Calculated properties

## aminated (001) facet of monoclinic HfO₂ with bridge sites occupied by NH₂ at 3.8 groups/nm² and OH at 3.8 groups/nm², reaction N-H* + SiMe3(NMe2) → N-SiMe3* + HNMe2 (SiMe3(NMe2) = (dimethylamino)trimethylsilane), surface cell area 1.06 nm²
r2SCAN+rVV10 results
remark: the slab has a lower form
newly formed Si-N bond length in the product: 1.75 Å

## β-Si3N4(0001) with 6.0 NH2 and 6.0 NH per nm², reaction N-H* + SiH2Cl2 → N-SiH2Cl* + HCl (first ligand exchange), 1.50 nm² cell
r2SCAN+rVV10 results
new Si-N bond length in the product: 1.69 Å

## 2×1-reconstructed Si(100) with each dimer atom terminated by one H, reaction Si-H* + HfCp(NMe2)3 → Si-NMe2* + HfH(C5H5)(NMe2)2 (ligand's swap with surface hydrogen), 1.18 nm² supercell
r2SCAN+rVV10 results
new Si-N bond length in the product: 1.73 Å

## amorphous SiO2 with 4.1 OH per nm², reaction OH* + benzotriazole → C6H4N3* + H2O, 1.45 nm² cell
r2SCAN+rVV10 results
remark: one patch of a glass that a learned potential made; the slab has a lower form
newly formed Si-N bond length in the product: 1.78 Å

## a-Si₂N₂O with mixed termination (1.7 NH₂ + 3.4 OH + 3.4 NH per nm²), reaction N-H* + Si3H8 → N-SiH2(SiH3)* + SiH4, surface cell area 1.18 nm²
r2SCAN+rVV10 results
remark: its edge-sharing tetrahedra may be unusually reactive; one patch of a glass that a learned potential made; the slab has a lower form
newly formed Si-N bond length in the product: 1.74 Å